* ZrNi₂Zn₃ intermetallic (P6/mmm, No. 191), neutral vacant zirconium site, 36-atom cell, μi = μi(pure element): MS-B86bl (remark: doubtful: it includes the strain energy of another functional's geometry) formation energy 4.5 eV
* Ga5Al2N5P2 (P1), neutral Al vacancy (4-fold site), 28-atom cell, from the pure elements: PET-OMat-S (machine-learned potential) formation energy 4.3 eV
* strontium tin oxide (Sr₆Sn₂O) (P2₁/c, No. 14), neutral strontium on the tin site, 36-atom cell, μi = μi(pure element): DFT (r2SCAN) (remark: doubtful) formation energy 4.4 eV
* CdHg₅STe₅ (Cm, No. 8), neutral vacant tellurium site (site 3 of 5), 36-atom cell, μi = μi(pure element): PET-OMAD-S (machine-learned potential) formation energy 1.4 eV
* tantalum tungsten aluminum carbide (Ta₅WAl₂C₄) (P-3m1, No. 164), neutral tungsten on the tantalum site (site 3 of 3), 48-atom cell, μi = μi(pure element): r2SCAN+SOC formation energy 2.1 eV
* Mg2CdZn5O8 (R3m), neutral Cu interstitial, 48-atom cell, from the pure elements: r2SCAN+rVV10 formation energy 2.2 eV
* yttrium manganese silicide (YMnSi) (Pnma, No. 62), neutral yttrium on the manganese site, 24-atom cell, μi = μi(pure element): DFT (r2SCAN) formation energy 1.1 eV
* Y₂TiPd₉ intermetallic (P4/mmm, No. 123), neutral vacant palladium site (site 4 of 4), 24-atom cell, μi = μi(pure element): DFT-PBEsol formation energy 1.9 eV
* SnGe3O8 (C2/m), neutral O vacancy (site 2 of 3), 36-atom cell, from the pure elements: DFT (r2SCAN) formation energy 4.2 eV
* magnesium zinc oxide (MgZn₆O₇) (R3, No. 146), neutral vacant zinc site (site 1 of 2), 28-atom cell, μi = μi(pure element): AM05 (remark: doubtful: it includes the strain energy of another functional's geometry) formation energy 5.5 eV
* iron cobalt germanide (Fe₂Co₃Ge) (P-3m1, No. 164), neutral vacant germanium site, 36-atom cell, μi = μi(pure element): DFT-PBEsol formation energy 2.2 eV
* HgGa₂Se₂Te₂ (C2, No. 5), neutral argon at an interstitial site, 35-atom cell, μi = μi(pure element): DFT-PBEsol formation energy 2.1 eV
* gold bismuth antimonide (AuBi₂Sb) (R-3m, No. 166), neutral vacant bismuth site, 28-atom cell, μi = μi(pure element): optB88-vdW (remark: doubtful: it includes the strain energy of another functional's geometry) formation energy 1.2 eV
* In₃GaN₂As₂ (Cmm2, No. 35), neutral arsenic on the nitrogen site, 32-atom cell, μi = μi(pure element): DFT-PBEsol formation energy -0.8 eV
* WMoAs₂Br₂ (P3m1, No. 156), neutral vacant arsenic site (next to 3 W), 24-atom cell, μi = μi(pure element): rev-vdW-DF2 formation energy 2.8 eV
* In2GaAlAs4 (I-42m), neutral Ga-on-Al antisite, 40-atom cell, from the pure elements: r2SCAN+D3(BJ) (remark: doubtful: it includes the strain energy of another functional's geometry) formation energy 0.4 eV
* Pt₄SSe₅Te₂ (P1, No. 1), neutral platinum on the tellurium site (site 1 of 2), 24-atom cell, μi = μi(pure element): r2SCAN+rVV10 formation energy 1.3 eV
* Al₂AsSb (Pm, No. 6), neutral vacant aluminum site (site 3 of 6), 24-atom cell, μi = μi(pure element): DFT-PBEsol (remark: doubtful) formation energy 2.3 eV
* scandium sulfide (Sc₂S₃) (C2/c, No. 15), neutral vacant scandium site (site 2 of 2), Sc-rich environment, 30 atoms per supercell: mBEEF (remark: doubtful: it includes the strain energy of another functional's geometry) formation energy 9.2 eV
* MnAl₅ intermetallic (P-62m, No. 189), neutral vacant manganese site, Mn-rich environment, 36 atoms per supercell: DFT-PBEsol (remark: doubtful) formation energy 2.7 eV
* hafnium zinc indium nitride (Hf₄ZnInN₂) (P-6m2, No. 187), neutral indium on the zinc site, 32-atom cell, μi = μi(pure element): DFT-PBEsol formation energy -0.3 eV
* MgPb₂SSe₂ (P3m1, No. 156), neutral vacant magnesium site, 24-atom cell, μi = μi(pure element): AM05 (remark: doubtful: it includes the strain energy of another functional's geometry) formation energy 3.4 eV
* palladium indium antimonide (Pd₁₂In₃Sb) (P4/mmm, No. 123), neutral antimony on the indium site (site 1 of 2), 32-atom cell, μi = μi(pure element): DFT (r2SCAN) formation energy 0.0 eV
* Cs₃SO₄F (P-43m, No. 215), neutral hydrogen at an interstitial site, 36-atom cell, μi = μi(pure element): DFT-PBEsol formation energy 2.5 eV
* scandium ruthenium silicide (Sc₄Ru₃Si) (P4/mmm, No. 123), neutral oxygen at an interstitial site, 32-atom cell, μi = μi(pure element): hybrid DFT (HSE06) (remark: doubtful: it includes the strain energy of another functional's geometry) formation energy -3.1 eV
* yttrium scandium nitride (YScN₂) (R-3m, No. 166), neutral vacant yttrium site, 28-atom cell, μi = μi(pure element): DFT (r2SCAN) formation energy 9.0 eV
* Ti₂Ta₂Ru₃Cu intermetallic (R3m, No. 160), neutral vacant titanium site (next to 3 Cu and 5 Ru), 32-atom cell, μi = μi(pure element): hybrid DFT (HSE06) (remark: doubtful: it includes the strain energy of another functional's geometry) formation energy 2.2 eV
* In2GaSe3 (C2/m), neutral Ga vacancy, 36-atom cell, from the pure elements: rVV10 formation energy 2.9 eV
* PdSnSe4 (C2/m), neutral Se vacancy (next to 1 Pd and 2 Sn), 36-atom cell, from the pure elements: r2SCAN+D3(BJ) formation energy 1.5 eV
* cadmium zinc telluride (Cd₃Zn₄Te₇) (R3m, No. 160), neutral vacant cadmium site (site 3 of 3), 42-atom cell, μi = μi(pure element): DFT (r2SCAN) formation energy 2.6 eV
* Fe3In (P63/mmc), neutral In vacancy, 24-atom cell, In-rich: PET-OMat-S (machine-learned potential) formation energy 2.4 eV
* Hf₆MnZn₅ intermetallic (Immm, No. 71), neutral vacant zinc site (next to 8 Hf, 2 Mn and 4 Zn), 24-atom cell, μi = μi(pure element): DFT-PBEsol formation energy 1.7 eV